Compound & Space group & System & Functional & Remark & Result \\
\hline
InGa5Al2N8 & C222 & neutral Ga vacancy (site 2 of 3), 32-atom cell & DFT (LDA) & - & net magnetic moment of the simulation cell (spin only) 3 μ_B; maximum local spin moment 0.736 μ_B \\
RuIr3Co3 & P63/m & neutral Ir vacancy, 28-atom cell & DFT-r2SCAN & doubtful & net magnetic moment of the simulation cell (spin only) 28.63 μ_B \\
weberite-type Ag2CoAlF7 & - & point defect Va_Ag (q = 0) (4-fold site), 44-atom simulation cell & DFT-PBEsol & - & net magnetic moment of the simulation cell (spin only) 13 μ_B; maximum local spin moment 2.773 μ_B \\
K$_{3}$NbSe$_{2}$Te$_{2}$ & Fmm2 & As$_{\mathrm{Te}}$ defect, 1/8 substitution & DFT-r2SCAN & - & net magnetic moment of the simulation cell (spin only) 1 μ_B; maximum local spin moment 0.383 μ_B \\
CeNiAs & P-6m2 & Al substituting for As, 1 in 8 & DFT-PBEsol & - & net magnetic moment of the simulation cell (spin only) 3.704 μ_B; maximum local spin moment 0.437 μ_B; density of states within about 0.4 eV of the Fermi energy 2.597 states/eV per atom; spin polarization near the Fermi level 34.15 % \\
Mn$_{4}$AlC$_{2}$As & P$\bar{6}$m2 & N$_{\mathrm{C}}$ defect, 1/8 substitution & DFT-HSE06 & - & net magnetic moment of the simulation cell (spin only) 41.38 μ_B; maximum local spin moment 3.063 μ_B \\
Cs$_{2}$MnBr$_{6}$ & Fm$\bar{3}$m & Bi$_{\mathrm{Mn}}$ defect, 1/4 substitution & r2SCAN+rVV10 & - & net magnetic moment of the simulation cell (spin only) 10 μ_B; maximum local spin moment 3.263 μ_B \\
VZn7 & Fm-3m & neutral Zn vacancy (next to 12 Zn), 32-atom cell & DFT-PBEsol & doubtful: two programs disagree under PBEsol & net magnetic moment of the simulation cell (spin only) 0.390 μ_B; maximum local spin moment 0.865 μ_B \\
B-type Sc2O3 & C2/m & Ru substituting for Sc (site 2 of 3), 1 in 12 & DFT-PBEsol & - & net magnetic moment of the simulation cell (spin only) 1 μ_B; maximum local spin moment 0.663 μ_B \\
BiSbSeTe$_{2}$ & - & Br$_{\mathrm{Te}}$ defect (next to 3 Bi) in a sheet, x_Br = 7.14% & DFT (LDA) & doubtful & net magnetic moment of the simulation cell (spin only) 0.017 μ_B; maximum local spin moment 0.001 μ_B \\
Na$_{2}$CdMnCl$_{6}$ & R3 & neutral Mn$_{\mathrm{i}}$ defect, calculated in a cell of 30 atoms & BLYP & - & net magnetic moment of the simulation cell (spin only) 20 μ_B; maximum local spin moment 4.485 μ_B \\
CrRh$_{3}$ & Pm$\bar{3}$m & Ru$_{\mathrm{Rh}}$ defect, 1/24 substitution & DFT-PBEsol & doubtful & net magnetic moment of the simulation cell (spin only) 9.348 μ_B \\
rhombohedral double perovskite Ba$_{2}$BiTaO$_{6}$ & - & Rb$_{\mathrm{Ba}}$ defect, 1/6 substitution & DFT-PBEsol & doubtful & net magnetic moment of the simulation cell (spin only) 0.299 μ_B; maximum local spin moment 0.021 μ_B \\
Zn6S5Te & R3 & P substituting for S (site 3 of 3), 1 in 20 & DFT-HSE06 & doubtful & net magnetic moment of the simulation cell (spin only) 1 μ_B \\
Ag3PSe4 & Pmn21 & Cr substituting for Ag (site 2 of 2), 1 in 12 & r2SCAN+rVV10 & - & net magnetic moment of the simulation cell (spin only) 5 μ_B; maximum local spin moment 3.921 μ_B \\
Zr$_{3}$Mn$_{8}$Ga & P3m1 & neutral V$_{\mathrm{Zr}}$ defect (next to 1 Ga, 12 Mn and 3 Zr), calculated in a cell of 36 atoms & DFT-PBEsol & doubtful & net magnetic moment of the simulation cell (spin only) 1.449 μ_B; maximum local spin moment 0.887 μ_B \\